DFT results

At the HSE06 level, the (110) surface of CoVO4 (space group Cmcm) (13.5 Å film) shows a maximum atom-resolved spin moment of 0.697 μ_B.
According to PET-OMAD-S (machine-learned potential), neutral V_{S} in hexagonal Ca3STe2 (space group P63/mmc) (supercell size: 36 atoms, reference: pure elements) has a ΔE_f of 4.48 eV.
According to PBEsol, neutral S_{Se} in rhombohedral KBiSSe (space group R3m) (supercell size: 28 atoms, reference: pure elements) has a ΔE_f of -0.07 eV.
At the r²SCAN level, hexagonal Mg5Bi (space group P-62m) shows a lattice parameter a of 5.565 angstrom, a c lattice constant of 5.330 angstrom, a D_calc of 3.840 g/cm^3, a mean NN distance of 3.198 angstrom and a minimum atomic pair distance r_min of 3.183 angstrom.
At the PBEsol level, rhombohedral CaAgF3 (11-20) (space group R3c) (11.9 Å slab) shows a conduction band minimum below the vacuum level of 3.67 eV.
At the PBEsol level, orthorhombic Mg5In6Ga (001) (space group Immm) (6.7 Å slab) shows a computed band gap of 0.00 eV.
According to optB88-vdW, a neutral F interstitial in TiPt3Se8 (space group P-3m1) (36-atom cell) has a density of states N(E) averaged over approximately E_F ± 0.4 eV of 0.186 states/eV per atom.
According to PBEsol, B20 NiSi (001) (space group P213) (8.9 Å slab) has a workfunction of 4.79 eV. Experimentally, NiSi (Pnma) has a work function of 4.82 eV.
At the PBEsol level, trigonal Ca2Au6Sb (space group P-3m1) shows a volume per atom of 21.2 Å3/atom.
According to PBEsol, the (0001) surface of Ir3Rh (space group P63/mmc) (6.6 Å film) has a specific surface energy of 2.67 J m-2.
According to r²SCAN, Au_{Ta} (site 2 of 2) in 4Hb-TaSe2 (space group P63/mmc) (1 out of 12) (remark: doubtful: it includes the strain energy of another functional's geometry) has a substitution energy E_sub of 4.01 eV.
At the HISS level, hexagonal CaZnGe (10-10) (space group P-62m) (6.0 Å slab) shows a density of states N(E) averaged over approximately E_F ± 0.2 eV of 0.522 states/eV per atom.
According to OFR2, In7NP6 (space group Imm2) has a computed E_LUMO − E_HOMO of 0.000 eV.
According to PET-OMat-S+D3(BJ) (machine-learned potential), S substituting for P in Ga4NP2As (space group P-4m2) (1 in 8) has a substitution energy E_sub of -0.48 eV.
At the PBEsol level, Sn_{Co} in rhombohedral Mg2CrCo3S8 (space group R-3m) (1 out of 6) (remark: not the ground state; doubtful) shows a substitution energy E_sub of 0.25 eV.
According to HSE06, tetragonal CsLiI2 (space group P4/nmm) has a volume per atom of 42.4 Å3/atom.